Computed values

We ran PBEsol on Cs4K2Rb2SeS3 (space group Fmm2, orthorhombic) and found that its shear modulus (Hill average) is 5.81 GPa, its Young's modulus (Hill average) is 15.57 GPa, its highest zone-centre vibration of the computed cell is 167.1 cm⁻¹, its energy of mixing from Cs2KRbS2 and Cs2KRbSe2 in the P-4m2 structure is 1.679 meV/atom, its Poisson's ratio (Hill average) is 0.341 and its longitudinal speed of sound in a polycrystal is 2.713 km/s.

When GaGeO3 (space group P-31m, trigonal) is calculated with PBEsol, the shear modulus (Hill average) is 57.94 GPa, the Young's modulus (Hill average) is 151.1 GPa, the elastic constant C11 is 280.4 GPa, the elastic constant C12 is 97.63 GPa and the elastic constant C13 is 68.07 GPa.

We ran SevenNet-0 (machine-learned potential) on Ag2ZnI4 (space group I-4, tetragonal) and found that its shear modulus (Hill average) is 5.50 GPa, its Young's modulus (Hill average) is 14.24 GPa, its elastic constant C11 is 17.21 GPa, its elastic constant C12 is 11.04 GPa, its elastic constant C13 is 8.60 GPa and its elastic constant C33 is 14.47 GPa.

When Co5Ni (space group P4/mmm) is calculated with SevenNet-0 (machine-learned potential), the shear modulus (Hill average) is 63.56 GPa, the Young's modulus (Hill average) is 166.8 GPa, the elastic constant C11 is 268.6 GPa, the elastic constant C12 is 69.38 GPa, the elastic constant C13 is 116.3 GPa and the elastic constant C33 is 194.3 GPa.

We ran MACE-MPA-0 (machine-learned potential) on RhCu2Al (space group F-43m) and found that its shear modulus (Hill average) is 39.22 GPa, its Young's modulus (Hill average) is 108.8 GPa, its elastic constant C11 is 171.7 GPa, its elastic constant C12 is 155.2 GPa, its elastic constant C44 is 94.89 GPa and its Poisson's ratio (Hill average) is 0.387.

We ran PBEsol on InGa3Sb4 (space group Pmm2, orthorhombic) and found that its shear modulus (Hill average) is 27.57 GPa, its Young's modulus (Hill average) is 69.63 GPa, its highest zone-centre vibration of the computed cell is 216.2 cm⁻¹, its Poisson's ratio (Hill average) is 0.263, its Vickers hardness (empirical estimate) is 4.163 GPa and its longitudinal speed of sound in a polycrystal is 3.906 km/s.

We ran HSE06 on Ti3Co2Ir3 (space group P-62m, hexagonal) and found that its shear modulus (Hill average) is 82.51 GPa, its Young's modulus (Hill average) is 223.3 GPa, its elastic constant C11 is 412.5 GPa, its elastic constant C12 is 239.9 GPa, its elastic constant C13 is 156.4 GPa and its elastic constant C33 is 370.9 GPa.

When Au4TeSe5 (space group I4/m) is calculated with SevenNet-l3i5 (machine-learned potential), the shear modulus (Hill average) is 14.37 GPa, the Young's modulus (Hill average) is 39.44 GPa, the elastic constant C11 is 58.61 GPa, the elastic constant C12 is 29.81 GPa, the elastic constant C13 is 49.44 GPa and the elastic constant C33 is 152.9 GPa.

We ran LDA on Y4Se3S (space group Pm-3m) and found that its shear modulus (Hill average) is 41.13 GPa, its Young's modulus (Hill average) is 108.4 GPa, its elastic constant C11 is 245.8 GPa, its elastic constant C12 is 25.96 GPa, its elastic constant C44 is 18.23 GPa and its Poisson's ratio (Hill average) is 0.318.

We ran MACE-MPA-0 (machine-learned potential) on LaAgZnGa2 (space group I-4m2, tetragonal) and found that its shear modulus (Hill average) is 32.19 GPa, its Young's modulus (Hill average) is 83.75 GPa, its elastic constant C11 is 119.2 GPa, its elastic constant C12 is 34.25 GPa, its elastic constant C13 is 58.45 GPa and its elastic constant C33 is 90.05 GPa.

When GaAl3B2Sb6 (space group P3m1, trigonal) is calculated with PET-OMAD-S (machine-learned potential), the shear modulus (Hill average) is 30.76 GPa, the Young's modulus (Hill average) is 78.78 GPa, the elastic constant C11 is 99.28 GPa, the elastic constant C12 is 35.59 GPa, the elastic constant C13 is 35.89 GPa and the elastic constant C33 is 128.5 GPa.

We ran PET-OMAD-S (machine-learned potential) on Ca4H5F3 (space group P-43m) and found that its shear modulus (Hill average) is 32.42 GPa, its Young's modulus (Hill average) is 83.61 GPa, its highest zone-centre vibration of the computed cell is 986.2 cm⁻¹, its energy of mixing from CaF2 and CaH2 in the Fm-3m structure is 12.90 meV/atom, its Poisson's ratio (Hill average) is 0.289 and its longitudinal speed of sound in a polycrystal is 6.810 km/s.

When HgCd3SeTe3 (space group P3m1) is calculated with Stillinger-Weber (force field), the shear modulus (Hill average) is 20.31 GPa, the Young's modulus (Hill average) is 52.96 GPa, the elastic constant C11 is 73.61 GPa, the elastic constant C12 is 32.32 GPa, the elastic constant C13 is 28.99 GPa and the elastic constant C33 is 77.53 GPa.

When W3Cr (space group Fm-3m, cubic) is calculated with SevenNet-l3i5 (machine-learned potential), the shear modulus (Hill average) is 62.73 GPa, the Young's modulus (Hill average) is 176.4 GPa, the elastic constant C11 is 362.8 GPa, the elastic constant C12 is 288.7 GPa, the elastic constant C44 is 89.31 GPa and the Poisson's ratio (Hill average) is 0.406.

We ran PET-OMat-S (machine-learned potential) on MgV2Rh3 (space group P4/mmm) and found that its shear modulus (Hill average) is 70.46 GPa, its Young's modulus (Hill average) is 183.1 GPa, its elastic constant C11 is 250.6 GPa, its elastic constant C12 is 86.78 GPa, its elastic constant C13 is 120.7 GPa and its elastic constant C33 is 210.4 GPa.

When V2Cu (space group Fmmm) is calculated with PET-MAD-S 1.6 (machine-learned potential), the shear modulus (Hill average) is 48.95 GPa, the Young's modulus (Hill average) is 133.4 GPa, the Poisson's ratio (Hill average) is 0.363, the longitudinal speed of sound in a polycrystal is 5.601 km/s, the transverse speed of sound in a polycrystal is 2.597 km/s and the elastic Debye temperature is 374.1 K.